DFT results

compound & space group & case & method & remark & intrinsic resistivity at 300 K [uOhm cm] & measured \\
\hline
body-centered cubic V & - & pressure: 4 GPa & DFT-r2SCAN & doubtful & 31.3 & V (bcc, Im-3m) at ambient pressure: resistivity 20 μΩ cm (298 K) \\
NbVN2 & P-6m2, #187 & fixed HfNbN2 cell & DFT-r2SCAN & - & 47.3 & - \\